DFT results

According to r2SCAN, a Ti–C defect pair (Ti_Si–C_i) in 4H-CSi (4H, q = +2, Si site with 4 C at 1.88–1.89 Å and C site with 4 Si at 1.89 Å) (remark: such values missed their lab check) has a C 1s binding energy shift relative to defect-free bulk in the initial-state approximation (single atom 4.3 Å from the defect centre) of 0.97 eV.